Calculated properties

Q: What does DFT (r2SCAN) give for the (11-20) facet of ordered Rb0.5K2.5P [No. 156] (14.1 Å thick)?
A: The electron affinity (EA) is 1.9 eV.

Task: estimate the hybrid DFT (HSE06) result for the (001) facet of Sn2Pb3Se5 [No. 71] (10.7 Å thick).
Answer: electron affinity (EA) 4.6 eV

Q: What does hybrid DFT (HSE06) give for the (010) surface of Sr2ScSbO6 [P21/c] (8.5 Å film)?
A: The electron affinity (EA) is 3.1 eV.

Task: estimate the DFT (PBEsol) result for the (010) facet of PdRb2O2 [No. 71] (12.3 Å thick).
Answer: electron affinity (EA) 1.7 eV

Q: What does DFT (LDA) give for the (11-20) facet of ScKS2 [No. 166] (7.6 Å thick)?
A: The electron affinity (EA) is 2.8 eV.

Task: estimate the DFT (PBEsol) result for the (100) surface of YbCeSe3 [Cmcm] (8.0 Å film).
Answer: electron affinity (EA) 4.7 eV

Task: estimate the DFT (LDA) result for the (11-20) facet of ordered Si0.5Sn0.5 [No. 186] (H-terminated 6.3 Å slab).
Answer: electron affinity (EA) 3.1 eV

Task: estimate the DFT (PBEsol) result for the (010) facet of SnPtSc2 [No. 11] (4.4 Å thick).
Answer: electron affinity (EA) 3.5 eV